r²SCAN, of the electrons alone, at long wavelengths gives MgO a birefringence of 0.000 and a refractive index of 1.731. Measurements on MgO (Fm-3m) find a refractive index of 1.735 (periclase, at 589 nm).
r²SCANh, of the electrons alone, at long wavelengths gives SrIn2O4 in P63 a birefringence of 0.085 and a refractive index of 1.880.